TiS2 in I41/amd, Sn substituting for Ti, 1 in 8; r2SCAN; a-axis lattice constant: 7.019 Å; c-axis lattice parameter: 9.897 Å; average distance from the dopant site to its 6 nearest neighbors: 2.552 Å; change in cell volume per atom: 3.258 %
Ga₄AlSb₅ in Cm; PBEsol; a-axis lattice constant: 7.507 Å; unit cell dimension b: 4.334 Å; c-axis lattice parameter: 17.82 Å
InGa₃PSb₃ in P1; r2SCAN; a-axis lattice constant: 4.285 Å; unit cell dimension b: 7.432 Å; c-axis lattice parameter: 7.470 Å
Ta2VO6 in P42/mnm, Au substituting for Ta, 1 in 8; r2SCAN (remark: not the ground state); a-axis lattice constant: 4.733 Å; c-axis lattice parameter: 9.267 Å; average distance from the dopant site to its 6 nearest neighbors: 2.327 Å; change in cell volume per atom: 0.047 %